compound; space group; lab value; functional; result
SbI3; P-31m, No. 162; SbI3 (R-3): band gap 2.3 eV; rVV10; theoretical minimum vertical band gap 1.593 eV
Mg2CdCl6; C2/m, No. 12; -; N12-SX; theoretical VBM–CBM gap 5.62 eV